DFT results

Crystal & Symmetry & System & Theory & Remark & Substitution energy [eV] \\
\hline
Sc3ZnAl2 & #123 & lithium dopant on a zinc site (LiZn), 1 in 4 & PET-OMat-S (machine-learned potential) & - & 0.8 \\
wolframite-type indium orthotantalate & - & rhenium dopant on a tantalum site (ReTa), 1 in 4 & DFT (r2SCAN) & doubtful & 5.9 \\